Within PBEsol on rescaled r²SCAN geometries, a substrate-free layer, 0.62 nm thick, parallel to the (111) plane of nickel disilicide (NiSi₂) in Fm-3m (atomic layers: 6, termination: Si on Ni (both surfaces), as-cut outer layer spacing: 0.78 Å, adsorbate: Cl (ordered, top surface), coverage: 8 atoms/nm², temperature: 300 K, current direction: [1-21]) (remark: not checked against measurements) is found to have a ballistic conductance per unit width for a Fermi level shift of -0.2 eV of 7.02 G₀/nm, a ballistic conductance per unit width for a Fermi level shift of -0.1 eV of 7.06 G₀/nm, a ballistic conductance per unit width for a Fermi level shift of +0.1 eV of 3.81 G₀/nm and a ballistic conductance per unit width for a Fermi level shift of +0.2 eV of 3.47 G₀/nm.
Within RPBE on rescaled r²SCAN geometries, a substrate-free layer, 1.23 nm thick, parallel to the (111) plane of cobalt disilicide (CoSi₂) in Fm-3m (atomic layers: 12, termination: Si on Co (both surfaces), as-cut outer layer spacing: 0.77 Å, adsorbate: F (ordered, top surface), coverage: 8.2 atoms/nm², temperature: 300 K, current direction: [10-1]) (remark: not checked against measurements) is found to have a ballistic conductance per unit width for a Fermi level shift of -0.2 eV of 12.0 G₀/nm, a ballistic conductance per unit width for a Fermi level shift of -0.1 eV of 12.0 G₀/nm, a ballistic conductance per unit width for a Fermi level shift of +0.1 eV of 9.86 G₀/nm and a ballistic conductance per unit width for a Fermi level shift of +0.2 eV of 8.45 G₀/nm.
A substrate-free layer, 3.04 nm thick, parallel to the (110) plane of tantalum (Ta) in Im-3m (d = 13 ML, current parallel to [001], T = 300 K) was studied in PBEsol on rescaled r²SCAN geometries (remark: not checked against measurements; a lower magnetic state may have been missed), where its ballistic conductance per unit width for a Fermi level shift of -0.2 eV equals 73.5 G₀/nm, its ballistic conductance per unit width for a Fermi level shift of -0.1 eV equals 70.8 G₀/nm, its ballistic conductance per unit width for a Fermi level shift of +0.1 eV equals 63.3 G₀/nm and its ballistic conductance per unit width for a Fermi level shift of +0.2 eV equals 60.3 G₀/nm.
A substrate-free layer, 0.84 nm thick, parallel to the (001) plane of nickel monosilicide (NiSi) in Pnma (atomic layers: 12, termination: Si on Ni (both surfaces), as-cut outer layer spacing: 0.59 Å, adsorbate: O (ordered, top surface), coverage: 5.9 atoms/nm², temperature: 300 K, current direction: [100]) was studied in r²SCAN (remark: not checked against measurements), where its G_ball/W equals 4.95 G₀/nm, its ballistic conductance per unit area equals 0.459 ×10¹⁵ S/m², its ratio of ballistic conductance per cross-sectional area to that of the bulk equals 0.709 and its (σ/τ)/(σ/τ)_bulk at equal constant τ equals 0.427.